Computed values

crystal; space group; functional; remark; energy of mixing ΔE_mix (reference states: HfIn2 and TaIn2, both in space group P4/mmm) [meV/atom]
HfTa3In8; I4/mmm; r2SCAN+SOC; doubtful; -3.591
HfTaIn4; P4/mmm; RPA@r2SCAN; -; -8.161